Simulation summary

RPBE + harmonic transition-state theory on rescaled r²SCAN geometries and vibrations gives O migration by the interstitial mechanism in MoP in P-6m2 (in the slowest direction, nearly isotropic) (remark: not checked against measurements) a log10 diffusivity (m²/s, T = 100 °C) of -34.3, a log10 diffusivity (m²/s, T = 400 °C) of -21.5, a log10 diffusivity (m²/s, T = 800 °C) of -15.6, an effective activation energy of diffusivity, −kB d(ln D)/d(1/T), at 400 °C of 2.12 eV and a log₁₀[D₀/(m² s⁻¹)] at 400 °C of -5.6.
rev-vdW-DF2 predicts that the reaction HfCpCl3* + SiH3* → HfCpCl2* + SiH3Cl* on Si-terminated HfSi(210) (axes b < c < a) (remark: this method puts whole depositions too far uphill) has a reaction energy relative to isolated adsorbed species, without coadsorbate interactions of 0.11 eV.
r²SCAN+rVV10 predicts that the band of the antisymmetric deformation of CH3 bonded to N (the lower in wavenumber of 2 such; 2 modes per cell) at the reacting site after the step SiMe3(NMe2) → SiMe3* + NMe2* on bare W(110) (1.1 nm² cell) (remark: such values missed their lab check in r2SCAN+rVV10; the product may have lower forms) has a harmonic wave number of the lowest-energy mode in the band of 1369 cm^-1 and a harmonic wavenumber of the highest mode in the band of 1389 cm^-1.
r²SCAN on HSE06 geometries gives the S_{N}-C_{N} complex in 2H-AlN (charge +1, spin 1/2, about Cs symmetry, nucleus: C with 4 Al at 1.94 to 2.03 Å, part of the defect and with the most spin) an integrated spin magnetization in the atom's Voronoi volume of 0.630 electrons.
DD-PBE0 on HSE06 geometries predicts that S_{Si} in zincblende SiGe (an ordered alloy, charge +1, spin 1/2, about Td symmetry, nucleus: Si with 4 Ge at 2.40 to 2.41 Å, 5.97 Å from the atom with the most spin, mean of 12 alike) has an integrated spin magnetization in the atom's Voronoi volume of 0.008 electrons.
PBEsol on HSE06 geometries predicts that Au_{i} in α-Al2O3 (charge 0, spin 1/2, about C1 symmetry, nucleus: Al with 5 O at 1.77 to 2.10 Å, 2.41 Å from the atom with the most spin) (remark: this charge is never the stable one) has an e²qQ/h of ²⁷Al of -6.68 MHz and an integrated spin magnetization in the atom's Voronoi volume of 0.038 electrons.
optB86b-vdW predicts that GaSe-prototype AlSe (one layer) over a polar α-In2Se3-prototype Ga2Se3 monolayer (1×1/1×1 commensurate cells, polar layer strained to fit, polarization directed away from AlSe (GaSe type), which sits on the polar layer's sixfold face) (remark: not checked against measurements; sensitive to the choice of valence shells) has an energy per unit area required to separate the layers of 19.94 meV/Å^2 and a vertical separation between the closest atomic planes of neighboring layers of 3.180 Å.
transition-state theory on r²SCAN+rVV10 predicts that the etch step Cl2(g) → Cl (on a further Si) + Cl (on a further Si), with the surface's Si-Si and Si-Si parted, and Si-H formed (the first reaction of Cl2 near the Ge-Si back bond of (*Si)GeCl3) on Si(111), with one H on each top Si atom (1.15 nm² cell) (remark: this method missed its lab check on barriers; another bond may react more easily) has a log10(rate/s⁻¹) per free site, from the gas at 1 Torr and 25 °C of -4.9, a log10(rate/s⁻¹) per free site, from the gas at 1 Torr and 250 °C of -1.8, a log10(rate/s⁻¹) per free site, from the gas at 1 Torr and 600 °C of 0.0, a log10(k/s⁻¹) from the adsorbed state at 25 °C of 1.0, a log10(k/s⁻¹) from the adsorbed state at 250 °C of 5.6 and a log10(k/s⁻¹) from the adsorbed state at 600 °C of 8.1.